Simulation summary

When ZnGaTiN3 (space group #9) is calculated with r²SCAN, the ion-clamped dielectric constant (r²SCAN) is 6.60.
When calcium hafnate (CaHfO3) (space group #148) is calculated with r²SCAN, the ion-clamped dielectric constant (r²SCAN) is 3.69.
When Na4TeO5 (space group P-1) is calculated with r²SCAN, the ion-clamped dielectric constant (r²SCAN) is 2.86.
When NaSi2N3 (space group #144) is calculated with r²SCAN, the ion-clamped dielectric constant (r²SCAN) is 3.94.
When CdIn3GeN5 (space group #20) is calculated with r²SCAN, the ion-clamped dielectric constant (r²SCAN) is 8.55.
We ran r²SCAN on CuBeAlSi2S7 (space group #144) and found that its ion-clamped dielectric constant (r²SCAN) is 4.86.
We ran r²SCAN on Mg6Zn2TeSe2S5 (space group #115) and found that its ion-clamped dielectric constant (r²SCAN) is 4.57.
When BeB12N2 (space group #15) is calculated with r²SCAN, the ion-clamped dielectric constant (r²SCAN) is 6.42.